Calculated properties

ordered zinc blende In0.5Ga0.5As, interstitial Hf diffusion, q = +2 / RPA+ on r2SCAN's orbitals / (0 0 1) in-plane migration barrier 1.09 eV
zinc blende BN, interstitial Cl diffusion, q = +1 / CCSD(T) embedded in RPA+ (remark: this method missed its lab check) / migration energy for three-dimensional diffusion 2.74 eV
wurtzite BeO, migration of the Ti_{Be}–V_{Be} pair, q = 0 / HSE / energy barrier for migration within the (0 0 1) plane 2.40 eV / highest TS energy among impurity hops 0.72 eV
Zn2TiO4 (space group P4322), Zn migration by the vacancy mechanism, charge: 2, path: the easiest / r2SCAN on a learned potential's paths / E_m 0.18 eV
Sc2O3 (space group Ia-3), Br migration by the interstitial mechanism, bixbyite, charge +1 / HSE / migration barrier in all three dimensions 1.83 eV
rock salt ZrN, migration of the Pt_{Zr}–V_{Zr} pair / r²SCAN / migration barrier in all three dimensions 3.28 eV / highest TS energy among impurity hops 3.28 eV
ordered Cd0.2Zn0.8Se (space group R3m), interstitial Se diffusion, path: the easiest / r2SCAN on a learned potential's paths / E_m 0.23 eV
InP, Sb migration by the interstitial mechanism, zinc-blende, charge +1 / r²SCAN / migration energy for three-dimensional diffusion 1.04 eV